| Formula | Space group | Theory | Result |
|---|---|---|---|
| Sr3LaMn2W2O12 | P1 | r2SCAN+U | elastic constant (C24) 7.9 GPa; elastic constant (C25) -4.2 GPa; elastic constant (C26) 2.8 GPa; elastic constant (C34) 3.4 GPa; elastic constant (C35) 2.8 GPa; elastic constant (C36) -1.2 GPa |
| BaPd(SO4)2 | C2/m | r2SCAN | elastic constant (C46) -9.7 GPa |
| Ba2MnB6O12 | R-3 | r2SCAN+U | elastic constant (C11) 174 GPa; elastic constant (C12) 50.0 GPa; elastic constant (C13) 33.9 GPa; elastic constant (C33) 70.4 GPa; elastic constant (C44) 13.5 GPa; elastic constant (C14) -8.1 GPa |
| NH4Li(NH3)4PNH2S3·NH3 | P-1 | r2SCAN+rVV10 | elastic constant (C45) -0.7 GPa; elastic constant (C46) -1.1 GPa; elastic constant (C56) 2.7 GPa |
| C14H14N4O4 | P-1 | r2SCAN+rVV10 | elastic constant (C24) -7.3 GPa; elastic constant (C25) -13.3 GPa; elastic constant (C26) 15.3 GPa; elastic constant (C34) -4.9 GPa; elastic constant (C35) -7.9 GPa; elastic constant (C36) 9.0 GPa |
| Ba2Au3Zn4In | P-4m2 | r2SCAN | elastic constant (C11) 84.7 GPa; elastic constant (C12) 35.2 GPa; elastic constant (C13) 57.3 GPa; elastic constant (C33) 77.1 GPa; elastic constant (C44) 21.9 GPa; elastic constant (C66) 7.7 GPa |
| PtAg4Au3 | C2/m | r2SCAN | elastic constant (C11) 199 GPa; elastic constant (C12) 111 GPa; elastic constant (C13) 102 GPa; elastic constant (C22) 164 GPa; elastic constant (C23) 138 GPa; elastic constant (C33) 185 GPa |
| MgTi4S8 | C2/m | r2SCAN | elastic constant (C44) 23.5 GPa; elastic constant (C55) 23.1 GPa; elastic constant (C66) 58.0 GPa; elastic constant (C15) 2.0 GPa; elastic constant (C25) -3.4 GPa; elastic constant (C35) 0.8 GPa |